* reduced-density amorphous InGaZnO₄ (ρ = 5.53 g cm⁻³), H atom (neighbours Zn at 1.79 Å (which has 4 O), Zn at 1.82 Å (4 O); nearest O at 2.42 and 2.57 Å) with the most spin in its sphere at interstitial H (charge 0; as H on metal; nearest metals Zn at 1.8 Å, Zn at 1.8 Å, Zn at 3.4 Å, Zn at 3.4 Å and Ga at 3.5 Å): LAK on r²SCAN geometries (remark: a learned potential made the glass; this form is never the stable one in HSE06) s-projected atomic spin population (PAW sphere) 0.233 electrons
* ZrO₂ in the polar orthorhombic phase (space group Pca2_1, No. 29) with uncompensated V_O on 1.56% of O sites, (001) film under 0% biaxial epitaxial strain, Zr₃₂O₆₃ cell: LDA (remark: not checked against measurements) mean static dielectric constant at fixed strain 24.5, static relative permittivity εr along the film normal at constant strain 25.5, ⟨ε∞⟩ 5.78, ε11^S (static, a = long axis) 21.5, static relative permittivity εr along the b axis at constant strain 26.6, static relative permittivity εr along the polar c-axis at constant strain 25.5
* CaIn (I4/mmm, #139), crystal structure from r2SCAN: LAK G/A (ballistic) across (001) 0.504 ×10¹⁵ S/m², G/A (ballistic) across (100) 0.217 ×10¹⁵ S/m², G/A (ballistic) across (110) 0.234 ×10¹⁵ S/m², G/A (ballistic) across (101) 0.414 ×10¹⁵ S/m², G/A (ballistic) across (111) 0.373 ×10¹⁵ S/m²
* Ti atom inserted into amorphous TaN, seeded in the largest open-volume sites and relaxed, site-averaged: RPBE on r²SCAN geometries (remark: not checked against measurements; a learned potential made the glass) incorporation energy with respect to bulk Ti -0.77 eV
* decomposition of adsorbed cyclo[CH(SiH₃)CHCHCHCH] to adsorbed cyclo[CH(SiH₂)CHCHCHCH] and adsorbed H on Si-terminated RhSi(011) (MnP structure type, cell axes b < a < c): RPBE//rev-vdW-DF2 (remark: not checked against measurements; a pose with a barely broken bond is lower) reaction energy at infinite separation of the adsorbed species -1.10 eV
* SrPtIn4 (Cmcm), r2SCAN structure, axes a < c < b: r²SCAN a-axis ρ₀λ figure of merit in the constant-mean-free-path approximation 13.9 ×10⁻¹⁶ Ω m², b-axis ρ₀λ figure of merit in the constant-mean-free-path approximation 24.9 ×10⁻¹⁶ Ω m², resistivity–mean free path product for transport along c, constant-λ approximation 18.6 ×10⁻¹⁶ Ω m², resistivity times electron mean free path (same λ for all states, from the directional mean of the conductivity) 18.1 ×10⁻¹⁶ Ω m²
* borophosphosilicate glass with three B and two P to 14 Si (modelled as Si28B6P4O75), reaction Si-O + H2 → Si-H + H-O of one molecule with one Si-O bond, at one 1.61 Å bond picked for a low transition state, with the attacked Si bonded to 4 O, and the leaving O to 2 Si at an angle of 149° to the bond: r²SCAN+rVV10 (remark: barely checked against measurements; the glass is a bond-switching model; other bonds change too; probably about 0.2 eV too low, to judge by coupled cluster on molecules) relative TS energy ΔETS (w.r.t. the gas-phase reactant and guest-free glass) 1.73 eV, Ea (from the molecule's lowest state next to the bond) 1.61 eV
* the gas-phase dissociation Si(SiMe3)Cl2⁺ → SiCl2⁺ + SiMe3: ωB97M-V//ωB97X-D3(BJ) (remark: not checked against measurements) dissociation energy (T = 0 K) 4.70 eV
* gaseous Ta(NEt2)2, name: bis(diethylamido)tantalum: B2GP-PLYP-D3(BJ)//ωB97X-D3(BJ) (remark: not checked against measurements; a ground state's spin is unsure; spin-contaminated) adiabatic electron affinity -0.11 eV, vertical photodetachment energy of the anion 0.13 eV
* organosilicate glass (SiCOH) with CH3/Si = 1 (Si₂₂C₂₂O₃₃H₆₆ model), reaction Si-CH3 + H2O → Si-OH + CH4 of one molecule with one Si-CH3 bond, scission of a representative 1.84 Å bond, with 3 O and 1 C around the attacked silicon and 3 H and 1 Si around the leaving carbon, whose other bonds lie 111°, 111° and 111° from it: r²SCAN+rVV10 (remark: this method missed its lab check on reaction energies; the glass is a bond-switching model) ΔG of reaction with the byproduct outgassed at 25 °C, 1 bar per gas -1.14 eV, ΔG of reaction with the byproduct outgassed at 400 °C, 1 bar per gas -1.06 eV, ΔG of reaction with the byproduct outgassed at 900 °C, 1 bar per gas -0.93 eV
* bare Cu(111), surface Cu atom (bonded to 9 Cu, and to O of the adsorbate; 0.1 Å above the adsorbate-free surface's top heavy atom; one of 4 alike) beside intact adsorbed O2, coverage 1.14 per nm²: PBEsol ΔSCF on r²SCAN+rVV10 geometries BE(Cu 2p3/2) relative to the Fermi edge with single-line experimental calibration 932.36 eV, ΔBE(Cu 2p3/2) vs. the substrate peak -0.45 eV
* baddeleyite (zirconia), Al(Zr)–Hᵢ pair, ground-state structure at each charge state q: r²SCAN (remark: not checked against measurements) defect relaxation volume in charge state -2 at EF = E_VBM 1.8 Å³, Ω_rel for q = -2 with EF at the conduction-band minimum 1.5 Å³, dE_f/dε_∥ ((001) biaxial strain, tension positive, charge state -2, EF = E_VBM) 66 meV/%, slope of defect formation energy vs. tensile strain, uniaxial stress along [100], charge -2, Fermi level at the valence band edge -101 meV/%
* adsorbed NO on the Si-terminated (011) facet of IrSi (axes chosen so that b < a < c): optB88-vdW//rev-vdW-DF2 (remark: the same calculation in rev-vdW-DF2 missed its lab check) Ead (negative = bound) -1.61 eV, ΔEf (vs. NH₃(g), H₂O(g), H₂(g)) 2.49 eV
* Sn atom inserted into amorphous Ta₅₀C₂₅N₂₅, seeded in the largest open-volume sites and relaxed, site-averaged: RPBE on r²SCAN geometries (remark: not checked against measurements; a learned potential made the glass; the glass settled further at some sites) incorporation energy with respect to bulk Sn 2.21 eV
* Rh(acac)3 adsorbed on Rh(111) precovered with 3.8 NH per nm², 1.57 nm² cell, acac: acetylacetonate: rev-vdW-DF2 net Bader charge of the adsorbate -0.91 e, ΔΦ (after minus before adsorption) -0.79 eV, wavenumber of the stiffest harmonic adsorbate mode 3108 1/cm
* boron phosphide (F4̄3m, #216), substitutional Ge solute on the P site at a coherent (111) twin boundary, rotational twin, charge state -1: r²SCAN (VASP) net atomic charge of Ge from Bader analysis, site nearest the fault plane 0.4 e, minimum Ge–B separation for the site nearest the fault plane 2.047 angstrom, distance of the Ge atom from its nominal position when occupying the site nearest the fault plane 0.00 angstrom, Bader charge of Ge far from the fault 0.4 e, d_min(Ge–B) far from the fault 2.044 angstrom, off-center displacement of Ge far from the fault 0.00 angstrom
* amorphous HfO₂ surface with an OH density of 6.7 nm⁻², bis(ethylcyclopentadienyl)ruthenium adsorbed on a full inhibitor layer of butanethiol (bound by BuSH + OH* → C4H9S* + H2O; 3.3 per nm²), 10 Pa gas pressure, 1.19 nm² cell: transition-state theory on ωB97M-V//r²SCAN+rVV10 (remark: not checked against measurements; one patch of a glass that a learned potential made; with estimated vibrations) log10 of the equilibrium fractional coverage by the intact molecule at 250 °C, ignoring reactions -5.9
* Pd–Tl pair (neutral atoms, isolated), lowest electronic state found, positive when Tl carries the partial positive charge: scalar-relativistic r²SCAN μ at 0.9 Å separation 1.58 D, μ at 1 Å separation -0.96 D, μ at 1.1 Å separation -0.81 D, μ at 1.2 Å separation -0.03 D, μ at 1.3 Å separation 1.10 D, μ at 1.4 Å separation 0.32 D
* wurtzite AlN co-doped with Mg (25% of cation sites) and Si (25% of cation sites), stress-free, one Al₂₄Mg₁₂Si₁₂N₄₈ SQS, most favourable unconstrained ferroelectric reversal path identified in a cell of 48 f.u.: r²SCAN (remark: not checked against measurements) switching barrier Eb 91.7 meV per formula unit
* Si₂H₆ over a complete fcc-hollow H adlayer on Ru(0001), molecular adsorption, coverage 0.99 nm⁻²: r²SCAN+rVV10 (remark: not checked against measurements) energy of adsorption, negative when adsorption is favorable -0.32 eV
* gaseous SiCl3(OH)⁺, doublet, cation of: trichloro(hydroxy)silane: ωB97X-D3(BJ) distance from the Si centre to the nearest ligand Cl atom 1.965 angstrom, longest center-to-ligand Si–Cl distance 2.080 angstrom, distance between the silicon and oxygen atoms 1.578 angstrom, smallest Cl–Si–Cl bond angle 79 deg, largest chlorine–silicon–chlorine bond angle 114 deg, minimum Cl-Si-O angle 111 deg
* amorphous TiO₂ surface with an OH density of 4.1 nm⁻², HfCl4 adsorbed on a full inhibitor layer of butanethiol (bound by BuSH + OH* → C4H9S* + H2O; 2.7 per nm²), less one molecule per cell,, slab cell with a surface area of 1.46 nm²: r²SCAN+rVV10 (remark: not checked against measurements; one patch of a glass that a learned potential made) molecular ΔE_ads (negative for binding) -2.03 eV
* SiGe:Ga (F-43m, N_Ga = 8.7×10²⁰ cm⁻³, 3.7% of Si sites), ordered alloy, neutral dopants in a periodic supercell, undoped r2SCAN lattice parameters, without SOC: r²SCAN (remark: not checked against measurements) Fermi level position below the valence band maximum of the undoped host at the same hole concentration with a jellium background 0.328 eV
* lone iridium adatom at a B step on Ir(111) whose edge has copper in every second site: transition-state theory on r²SCAN+rVV10 (remark: this method missed its lab check on barriers; the adatom is metastable, as it's lower once it enters or rearranges the surface; the added element's arrangement is assumed) terrace hopping rate per path at 25 °C 98000 s⁻¹, terrace hopping rate per path at 100 °C 3e+06 s⁻¹, terrace hopping rate per path at 250 °C 1.5e+08 s⁻¹, terrace hopping rate per path at 400 °C 1.3e+09 s⁻¹
* alpha-iron, point defect Li(Fe): GGA-PBEsol (remark: the same calculation in RPBE missed its lab check) principal value of the isotropic elastic dipole tensor, P (positive = expansive) -2.0 eV
* gas-phase dissociative electron attachment e⁻ + ZrCl3(NMe2) → ZrCl3⁻ + NMe2: r²SCAN-D4//ωB97X-D3(BJ) (remark: not checked against measurements; a ground state's spin is unsure) 0 K thermochemical limit for the reaction 2.41 eV
* amorphous SiO2 with 4.1 OH per nm², reaction O-H* + HfCl4 → O-HfCl3* + HCl at a full inhibitor layer of 2,2,6,6-tetramethyl-3,5-heptanedione (enol) (bound by Hthd + OH* → C11H19O2* + H2O; 1.4 per nm²), less one molecule per cell,, 1.45 nm² cell: r²SCAN+rVV10 (remark: not checked against measurements; one patch of a glass that a learned potential made; the slab has a lower form) TS energy relative to separated reactants -0.97 eV, activation barrier relative to the adsorbed state 0.48 eV, inhibitor-induced shift in transition-state energy (inhibited minus uninhibited surface, each at its best site) -0.24 eV, ΔEr for forming the adsorbed products from the non-interacting reactants -1.03 eV, energy of the separated products relative to the separated reactants -0.65 eV
* Te_ad on free-standing ML 2H-WTe₂: HSE06 (remark: not checked against measurements) binding energy of the free neutral atom to the sheet (positive if bound) 1.04 eV
* Mo self-diffusion along the Σ13 (510)[001] symmetric tilt grain boundary in bcc Mo: GGA-PBEsol (remark: the same calculation in r2SCAN missed its lab check) Em^vac along [001] for Mo 1.11 eV, Em^vac along [15̄0] for Mo 2.72 eV, molybdenum self-interstitial migration barrier, [001] direction 0.49 eV
* SiHCl on the Si-terminated (110) surface of Mo₅Si₃: r²SCAN+rVV10//rev-vdW-DF2 (remark: the same calculation in rev-vdW-DF2 missed its lab check) ΔEf (vs. SiH₄(g), HCl(g), H₂(g)) -1.81 eV
* amorphous Ga-Zn-O with Ga:Zn = 1:5, O atom (bonded to 2 Ga and 1 Zn; to 1 Ga and 3 Zn without the defect; 1.91 Å from the defect) at an O vacancy holding two H (charge +2; as one H on metal and a hydroxyl; the missing O was bonded to 2 Ga and 1 Zn; nearest metals Ga at 1.4 Å, Zn at 1.9 Å, Ga at 2.3 Å, Zn at 3.6 Å and Zn at 3.6 Å): r²SCAN (remark: such values missed their lab check; a learned potential made the glass; includes a lasting rearrangement of the glass) C_Q(¹⁷O) 4.49 MHz, EFG asymmetry parameter η 0.63
* zinc blende AlN with O on 6.25% of the anion sites and compensating vacancies on 2.08% of the cation sites, stress-free, Al47N45O3 cell: r²SCAN+rVV10 (remark: not checked against measurements) energy relative to the wurtzite phase 51.0 meV per formula unit